Compound & Symmetry & Theory & Result & measured \\
\hline
Ir$_3$Ru & I4/mmm, no. 139 & DFT-r2SCAN & mean atomic volume 14.0 Å³ per atom & - \\
pyrochlore cadmium pyroniobate & - & r²SCAN+rVV10 & ρ$_{calc}$ 6.24 g/cc; formation energy with respect to competing phases 12 meV/atom; atomisation energy per atom 5.66 eV per atom & density 6.2 g/cm³ (cubic) \\
Ga$_7$Pt$_3$ & Im-3m, no. 229 & DFT-r2SCAN & magnetic moment per atom 0.00 μ_B/atom & - \\
Sn$_2$Pt$_3$ & Cmcm, no. 63 & DFT-r2SCAN & mean atomic volume 18.9 Å³ per atom & - \\
L12 AlZr$_3$ & - & PET-MAD, in a cluster expansion on structures that the potential relaxed and DFT didn't & order–disorder T$_c$ (MLIP cluster expansion) 3400 K; temperature of complete disorder from a cluster expansion fitted to a machine-learned potential 3460 K; antisite concentration at 1000 K from a cluster expansion fitted to a machine-learned potential 0.0 %; ordering energy from an MLIP-based cluster expansion 169 meV/atom & - \\
NbLi$_7$O$_6$ & P1, no. 1 & DFT-HSE06 & calculated E$_{gap}$ 5.43 eV & - \\
lutetium oxysulfide & P-3m1, no. 164 & r²SCAN+rVV10 & magnetic moment per atom 0.00 μ_B/atom & - \\
VBiPbO$_5$ & C2/m, no. 12 & derived from the study of a defect (r²SCAN, against HSE06's band edges), and from the study of self-trapping (r²SCAN, with the carrier's self-interaction removed) & energy to replace an electron hole with H⁺ -1.16 eV & - \\
In$_2$TeSe$_2$ & Cc, no. 9 & DD-r²SCANH with spin-orbit coupling & calculated E$_{gap}$ 1.06 eV & - \\
Li3LuP2 & P-3m1 & r²SCAN+rVV10 & enthalpy of formation -1.12 eV per atom & - \\
Bi$_2$GeSe$_4$ & R3m, no. 160 & vdW-DF-cx & ρ$_{calc}$ 7.22 g/cc; formation energy with respect to competing phases 28 meV/atom & - \\
PbLu$_3$C$_2$ & P6$_3$/mmc, no. 194 & DFT-r2SCAN & ρ$_{calc}$ 10.93 g/cc; formation energy with respect to competing phases 57 meV/atom; atomisation energy per atom 5.75 eV per atom; N(E$_F$) 0.41 per eV per atom & - \\